{"formula": "BaAuNiGa", "sg": "No. 160", "xc": "PBEsol", "formation enthalpy [eV per atom]": -0.4}